Computed values

According to r2SCAN, ScV4Ru5 (P4/mmm, No. 123) has a ΔEf of -0.4 eV atom⁻¹. According to HSEsol, a neutral Ge-on-Rh antisite in SrPdRhGe2 (P4/nmm) (30-atom cell) has a mean density of states in a window of roughly ±0.4 eV centred on EF of 0.354 states/eV per atom. At the r2SCAN level, Pb3Sn2S3TeSe (Cm) shows a computed Eg of 0.2 eV. At the r2SCAN level, a neutral C interstitial in La4Pt (I4/m) (25-atom cell) shows a mean density of states in a window of roughly ±0.4 eV centred on EF of 1.173 states/eV per atom. According to r2SCAN, a (010)-oriented surface of ordered In0.5Ga0.5As (Amm2, No. 38) (8.2-Å-thick slab) has a computed Eg of 0.0 eV. Measurements on In0.5Ga0.5As (alloy, F-43m) find a band gap of 0.72 eV (polycrystal, 300 K, direct, n = 5e16 to 2.5e18 cm-3, photoconductivity). At the PBEsol level, neutral K_i in KMnF4 (potassium tetrafluoromanganate(III)) (P21/c, No. 14) (supercell size: 24 atoms) shows a computed maximum bandgap in the neighbourhood of the Fermi energy of 0.382 eV and a computed HOMO-LUMO gap of 0.000 eV. At the HSE06 level, the (100) surface of InAl2As3 (Pmn21) (12.3 Å film) shows a valence band maximum below the vacuum level of 5.6 eV. At the LDA level, SrCaAl4O8 (Imm2, No. 44) shows a computed maximum bandgap in the neighbourhood of the Fermi energy of 4.213 eV and a computed HOMO-LUMO gap of 4.213 eV. At the PET-OMat-S (machine-learned potential) level, CaLa2ThN4 (I4/mmm, No. 139) (remark: without LO-TO splitting) shows a highest Γ-point phonon frequency of 417 1/cm. According to PBEsol, Nb4ZnSnC2 (P-6m2, No. 187) has a minimum optical phonon frequency ω_min at the Γ point (imaginary modes negative) of 68.40 1/cm. At the HSE06 level, a (11-20)-oriented surface of MoRuGe (P-6m2, No. 187) (4.2-Å-thick slab) shows a computed Eg of 0.0 eV. At the HSE06 level, a (10-10)-oriented surface of Sc3PdAl3Si2 (P-62m, No. 189) (11.4-Å-thick slab) shows a computed Eg of 0.0 eV. According to PET-OMat-S (machine-learned potential), SrCa2Zn8Ga (R-3m, No. 166) has an elastic constant C44 of 26.63 GPa, a highest phonon frequency at q = 0 for the cell used in the calculation of 194.3 1/cm, an alloy formation enthalpy from the R-3m parent compounds SrCa2Zn9 and SrCa2Ga9 of -1.190 meV per atom, a Poisson's ratio (Hill) of 0.300, a polycrystalline longitudinal sound velocity of 3.786 km s⁻¹ and a polycrystalline transverse sound velocity of 2.025 km s⁻¹. At the TM level, Bi_Sb in Hf2GeSb (R3m, No. 160) (substitution level 1/13) shows a mean density of states in a window of roughly ±0.4 eV centred on EF of 0.508 states/eV per atom. According to MACE-MPA-0 (machine-learned potential), BaHfSn2O7 (C2, No. 5) has a V/N of 17 Å³/atom. According to r2SCAN, neutral V_Au in Mg3La3PdAu2 (P31m, No. 157) (supercell size: 54 atoms) has a mean density of states in a window of roughly ±0.4 eV centred on EF of 0.819 states/eV per atom. At the BEEF-vdW level, a (010)-oriented surface of LaAuZn2Si (Imm2, No. 44) (12.7-Å-thick slab) shows a mean density of states in a window of roughly ±0.2 eV centred on EF of 0.444 states/eV per atom. At the HSE06 level, neutral Rh_Ga in Rh3PtGa2 (P2/m, No. 10) (vs. pure elements, 24 atoms/cell) (remark: doubtful: it includes the strain energy of another functional's geometry) shows an E_form of 2.4 eV. According to PBEsol, a (001)-oriented surface of Mg2YGa4 (C2/c, No. 15) (5.7-Å-thick slab) has a WF of 3.8 eV. At the HSE06 level, the (0001) surface of Pt3Te2 (R32) (10.6 Å film) shows a computed Eg of 0.0 eV. At the vdW-DF3-opt2 level, a (001)-oriented surface of MgCo4Ge6 (I-42m, No. 121) (8.6-Å-thick slab) (remark: doubtful: the average over energy may be far from the value at the Fermi level itself, and can even change the other way) shows a mean density of states in a window of roughly ±0.2 eV centred on EF of 0.402 states/eV per atom. According to r2SCAN+SOC, neutral Al_i in HfPdNiAl (P-3m1, No. 164) (vs. pure elements, 32 atoms/cell) (remark: doubtful: it includes the strain energy of another functional's geometry) has an E_form of 0.2 eV. At the r2SCAN level, N_O (6-fold site) in Sr6NbO8 (I4/mmm, No. 139) (substitution level 1/16) shows a mean density of states in a window of roughly ±0.4 eV centred on EF of 0.417 states/eV per atom. At the HSE06+D3(BJ) level, CuZrI6 (C2, No. 5) shows a computed maximum bandgap in the neighbourhood of the Fermi energy of 1.407 eV, a computed HOMO-LUMO gap of 0.947 eV and a highest spin magnetic moment among all atomic sites of 0.399 μB. At the r2SCAN level, neutral V_W (site 4 of 4) in TaW (P-1, No. 2) (supercell size: 32 atoms) shows an average outward displacement of the defect's nearest neighbors of -0.020 angstrom and a largest displacement magnitude among host-lattice atoms of 0.084 angstrom. At the DD-RSH-CAM level, WMo3Se4Te4 (Pmm2, No. 25) shows a computed maximum bandgap in the neighbourhood of the Fermi energy of 1.172 eV and a computed HOMO-LUMO gap of 1.172 eV. At the r2SCAN level, O_N (site 2 of 2) in Mo4N3 (Imm2, No. 44) (x_O = 6.67%) shows a length of lattice vector a of 2.851 angstrom, a lattice parameter b of 7.108 angstrom, a cell parameter along the c axis of 7.514 angstrom, a ⟨d⟩ from the doped site to its 6 NNs of 2.239 angstrom and a relative change in volume per atom of 0.290 %. At the MGGAC level, a film with its surfaces parallel to the (110) planes of YAuCuIn (roughly 10 Å in thickness, outermost Au sites occupied by Ag) shows a mean density of states in a window of roughly ±0.2 eV centred on EF of 0.562 states/eV per atom. According to PBEsol, Ge_Ga (site 1 of 2) in ordered Ga0.25Al0.75As (Cm, No. 8) (substitution level 1/4) has an energy of substitution of 1.3 eV. According to HSE06, NaAlI4 (sodium aluminum iodide) (I-4, No. 82) has an electron effective mass of 0.44 mₑ. According to GW (G0W0 from r2SCAN), InGaAl2Sb4 (Amm2, No. 38) has a computed maximum bandgap in the neighbourhood of the Fermi energy of 1.131 eV and a computed HOMO-LUMO gap of 1.131 eV. According to r2SCAN, a (110)-oriented surface of FeIr2Rh (Pmm2, No. 25) (6.5-Å-thick slab) (remark: not the ground state) has a net magnetization of 0.8 μB/atom.